When the cobalt interstitial (Co_i) in wurtzite gallium(III) nitride in P63mc (charge +2, spin 3/2, about C3v symmetry, nucleus: Ga with 4 N at 1.93 to 2.00 Å, 4.03 Å from the atom with the most spin, mean of 3 alike) is calculated with DD-PBE0 on HSE06 geometries (remark: the isotropic part lacks core polarization), the isotropic ⁶⁹Ga hyperfine coupling a is 24.5 MHz and the axial ⁶⁹Ga hyperfine coupling b (A∥ = a + 2b) is 2.62 MHz.